Computed values

compound  case  method  remark  log10 of the site-normalised net rate (s⁻¹) at 150 °C, parallel reactions not considered  log10 of the site-normalised net rate (s⁻¹) at 250 °C, parallel reactions not considered  log10 of the site-normalised net rate (s⁻¹) at 350 °C, parallel reactions not considered  log10 of the site-normalised net rate (s⁻¹) at 450 °C, parallel reactions not considered
a-SiO$_{2}$ (4.1 OH/nm²)  reaction O-H* + Ru(EtCp)(dmpd) → O-Ru(EtCp)* + Hdmpd (Ru(EtCp)(dmpd) = (2,4-dimethylpentadienyl)(ethylcyclopentadienyl)ruthenium), 10 Pa gas pressure, 1.45 nm² cell  transition-state theory on ωB97M-V//r²SCAN+rVV10  r2SCAN+rVV10 missed its lab check on sticking probabilities; an approximate top, which may be no true saddle; one patch of a glass that a learned potential made; the product can fall back, so it assumes a further step that takes 1 s; the slab has a lower form  -2.8  -1.0  0.0  0.6